Simulation summary

With r2SCAN, we obtain for the Cr_Fe defect in Ba₃Fe₂SnO₉ (P4/mmm) (1 in 4) (remark: doubtful: the run may have ended in a false, metastable or unconverged electronic or spin state) a ΔE_sub of -1.86 eV.

With PET-OMat-S (machine-learned potential), we obtain for Ag substituting for Pt (site 1 of 4) in La3YPt8 (Cm) (1 in 24) a ΔE_sub of 1.46 eV.

Calculations on Mg substituting for Bi in Ba2BiTaO6 (R-3) (1 in 4) with HSE06 (remark: doubtful: it includes the strain energy of another functional's geometry) yield a ΔE_sub of -2.56 eV.

With PBEsol, we obtain for Ta substituting for W (site 1 of 2) in W2Ru3Ir3 (P-6m2) (1 in 6) a ΔE_sub of -0.67 eV.

With r²SCAN+rVV10, we obtain for P substituting for S (site 4 of 4) in Pb6S4SeTe (Cm) (1 in 12) a ΔE_sub of 2.32 eV.

With optB86b-vdW, we obtain for Bi substituting for Nb (site 2 of 2) in NbSe2 (P63/mmc) (1 in 12) (remark: doubtful: it includes the strain energy of another functional's geometry) a ΔE_sub of 3.43 eV.

With vdW-DF2, we obtain for the Ge_Sn defect (site 2 of 3) in Sn₂Si₃ (I4̄m2) (1 in 12) a ΔE_sub of -0.23 eV.

With HSE06, we obtain for the Zn_Al defect (site 4 of 4) in InAl₂P₃ (P3m1) (1 in 16) (remark: doubtful: it includes the strain energy of another functional's geometry) a ΔE_sub of 1.70 eV.

With HSE06, we obtain for the S_Se defect (site 1 of 4) in MgCd₃Se₂Te₂ (P3m1) (1 in 12) a ΔE_sub of 0.07 eV.

With TM, we obtain for the O_N defect (site 2 of 3) in Ga₆Al₂N₃As₅ (P1) (1 in 6) (remark: doubtful: it includes the strain energy of another functional's geometry) a ΔE_sub of -2.01 eV.

Calculations on Nb substituting for Ti (site 2 of 2) in Ba2LaTi3O9 (P2/m) (1 in 6) with HSE06 yield a ΔE_sub of 2.02 eV.

With PET-OMAD-S (machine-learned potential), we obtain for As substituting for Te in Sc2GeTe (R-3m) (1 in 7) a ΔE_sub of 0.49 eV.